| Crystal | Case | Method | Remark | log10(r/s⁻¹) for barrier crossing per vacant site from the gas at 1 Torr and 25 °C | log10(r/s⁻¹) for barrier crossing per vacant site from the gas at 1 Torr and 250 °C | log10(r/s⁻¹) for barrier crossing per vacant site from the gas at 1 Torr and 600 °C | Common logarithm of the rate coefficient in s⁻¹ for crossing the barrier from the adsorbed state at 25 °C | Common logarithm of the rate coefficient in s⁻¹ for crossing the barrier from the adsorbed state at 250 °C |
|---|---|---|---|---|---|---|---|---|
| a-SiO2 surface at a coverage of 4.1 F nm⁻² | etch step (*O)3SiF + H2O(g) → (*O)2SiF(OH) + *OH (H2O breaking the Si-O back bond), fourfold-coordinated Si, initially 1.56 Å from F and 1.61/1.62/1.64 Å from its O neighbors, 1.62 Å bond dissociates, 1.45 nm² simulation cell | transition-state theory on rev-vdW-DF2//r²SCAN+rVV10 | r2SCAN+rVV10 missed its lab check on barriers; one patch of a glass that a learned potential made; one site of one small amorphous model; the surface is metastable, as it has a lower form | -12.9 | -6.6 | -3.1 | -6.5 | 1.1 |